{"compound": "GaAl4PAs4", "space_group": "P1", "system": "silicon on the arsenic site (Si_As) (site 4 of 4), 1 of 12 replaced", "method": "AM05", "remark": "doubtful: it includes the strain energy of another functional's geometry", "ΔE_sub [eV]": 2.08}
{"compound": "Ti3CrN4", "space_group": "R-3m", "system": "neutral vacancy on the titanium sublattice (V_Ti) (site 2 of 2), calculated in a cell of 32 atoms", "method": "DFT-PBEsol", "average outward movement of the atoms coordinating the defect site [Å]": 0.064, "largest host-atom relaxation distance [Å]": 0.102}
{"compound": "(1 1 0) Sc6As2S surface", "space_group": "C2/m", "system": "thickness t = 14.1 Å", "method": "DFT-HSE06", "work function Φ [eV]": 3.41}
{"compound": "CoPtO4", "space_group": "I41md", "system": "copper on the cobalt site (Cu_Co), 1 of 4 replaced", "method": "DFT-r2SCAN", "remark": "doubtful", "density of electronic states g(E) within roughly 0.4 eV on either side of the Fermi level [states/eV per atom]": 0.402, "spin polarization near the Fermi level [%]": -47.08, "total magnetization of the cell [Bohr magnetons]": 9.521, "highest spin magnetic moment among all atomic sites [Bohr magnetons]": 2.487}